| formula | space group | system | theory | remark | result |
|---|---|---|---|---|---|
| AgCuHgGeTe4 | I-4 | temperature: 300 | HSE | - | κph at 300 K along the most thermally conductive direction, from the BTE at the HSE06 level 1.54 W/m·K; isotropic average of κl at 300 K in the absence of isotopic disorder (HSE06 Boltzmann transport calculation) 1.53 W/m·K; four-phonon scattering rate normalized to the total rate for heat-carrying phonons at 300 K (BTE at the HSE06 level) 20.0 %; Λ50 at 300 K (phonon BTE, HSE06) 96.6 nm; aa component of the lattice thermal conductivity tensor at 300 K (phonon Boltzmann equation, DFT-HSE06) 1.54 W/m·K; lattice thermal conductivity κb at 300 K from HSE06 BTE calculations 1.54 W/m·K |
| Al3InAs4 | P-43m, #215 | - | HSE | - | κph at 300 K along the most thermally conductive direction, from the BTE at the HSE06 level 31.37 W/m·K |
| GaBiTeO6 | P312, #149 | - | HSE | - | κph at 300 K along the most thermally conductive direction, from the BTE at the HSE06 level 5.00 W/m·K |
| double perovskite MoNiBa2O6 | - | temperature: 300 | HSE | without scattering by spins | κph at 300 K along the most thermally conductive direction, from the BTE at the HSE06 level 5.78 W/m·K; isotropic average of κl at 300 K in the absence of isotopic disorder (HSE06 Boltzmann transport calculation) 5.85 W/m·K; aa component of the lattice thermal conductivity tensor at 300 K (phonon Boltzmann equation, DFT-HSE06) 5.78 W/m·K; lattice thermal conductivity κb at 300 K from HSE06 BTE calculations 5.78 W/m·K; lattice thermal conductivity along the c axis at 300 K (BTE, HSE06) 5.78 W/m·K |
| In2SnTe | I-42d | temperature: 300 | HSE | k-mesh untested | κph at 300 K along the most thermally conductive direction, from the BTE at the HSE06 level 4.15 W/m·K; isotropic average of κl at 300 K in the absence of isotopic disorder (HSE06 Boltzmann transport calculation) 4.06 W/m·K; aa component of the lattice thermal conductivity tensor at 300 K (phonon Boltzmann equation, DFT-HSE06) 4.15 W/m·K; lattice thermal conductivity κb at 300 K from HSE06 BTE calculations 4.15 W/m·K; lattice thermal conductivity along the c axis at 300 K (BTE, HSE06) 3.78 W/m·K |
| wurtzite-derived Mg2SbN3 | - | - | HSE | - | κph at 300 K along the most thermally conductive direction, from the BTE at the HSE06 level 48.16 W/m·K |
| NbCuO3F | P-1, #2 | temperature: 300 | HSE | without scattering by spins | κph at 300 K along the most thermally conductive direction, from the BTE at the HSE06 level 7.15 W/m·K; isotropic average of κl at 300 K in the absence of isotopic disorder (HSE06 Boltzmann transport calculation) 5.43 W/m·K; aa component of the lattice thermal conductivity tensor at 300 K (phonon Boltzmann equation, DFT-HSE06) 5.05 W/m·K; lattice thermal conductivity κb at 300 K from HSE06 BTE calculations 4.48 W/m·K; lattice thermal conductivity along the c axis at 300 K (BTE, HSE06) 6.02 W/m·K |
| In4AsP3 | Amm2, #38 | - | HSE | - | κph at 300 K along the most thermally conductive direction, from the BTE at the HSE06 level 43.62 W/m·K |